Computed values

Formula & Space group & System & Functional & Remark & Result \\
\hline
Te6VZr2 & C2/m & sheet, 1 ML & DFT-LDA & - & theoretical E_gap 0.00 eV \\
CoPt3Si4Zr2 & P-4m2 & neutral Zr vacancy defect, simulation box of 40 atoms & GGA-PBEsol & - & mean outward displacement of first-shell atoms from the defect site -0.004 Å; maximum host-atom displacement 0.098 Å \\
Mg3Pd4Sb & R-3m & Ga on the Sb site, 1 of 4 replaced & GGA-PBEsol & - & N(E) within ~0.4 eV of E_F 0.347 states/eV per atom \\
Sc4Se3Sn & Cmmm & - & r2SCAN meta-GGA & - & theoretical E_gap 0.00 eV \\
(0 1 0)-oriented CuFe2S3 surface & Pnma & 9.6 Å thick film & HSE06 hybrid DFT & doubtful & theoretical E_gap 0.96 eV \\
Hg3Mg2Te5 & F222 & - & vdW-DF-cx & - & theoretical E_gap 0.62 eV \\
Ca2Cu2Si & C2/c & - & HISS & - & N(E) within ~0.2 eV of E_F 0.161 states/eV per atom \\
AgO3Se & - & sheet & GGA-PBEsol & - & workfunction 5.83 eV \\
ScAlN2 & P3m1 & Ge substituting for Al (site 1 of 2), 1 in 8 & B3PW91 & doubtful & cell spin magnetic moment 0.500 Bohr magnetons; largest local spin magnetic moment μ_spin 0.073 Bohr magnetons \\
Al4Co2CuRu & P4/mmm & Ni on the Co site (site 1 of 2), 1 of 8 replaced & r2SCAN meta-GGA & - & N(E) within ~0.4 eV of E_F 0.313 states/eV per atom \\
Cs2AgPbBrCl5 & I4 & - & SevenNet-0 (machine-learned potential) & - & formation energy -1.37 eV/atom \\
AgZn2Zr & P4/mmm & Cu on the Zn site, 1 of 16 replaced & HISS & - & N(E) within ~0.4 eV of E_F 0.425 states/eV per atom \\